First-principles data

formula	case	functional	principal ¹⁴N hyperfine value (smallest in size) [MHz]	principal ¹⁴N hyperfine value (middle in size) [MHz]	principal ¹⁴N hyperfine value (largest in size) [MHz]	core-polarization part of the isotropic ¹⁴N hyperfine coupling [MHz]
aluminium nitride	Pd-on-Al substitution, charge -2, spin 1/2, about Cs symmetry, nucleus: N with 3 Al at 1.79 to 1.82 Å and 1 Pd at 2.20 Å, 2.2 Å from the atom with the most spin, mean of 2 alike	HSE06	1.02	1.30	9.20	-2.25
sinoite (disilicon dinitride oxide)	Co-on-Si substitution, charge 0, spin 5/2, about C1 symmetry, nucleus: N with 2 Si at 1.70 to 1.71 Å and 1 Co at 1.83 Å, 1.83 Å from the atom with the most spin	HSE06	5.58	10.6	11.7	-3.62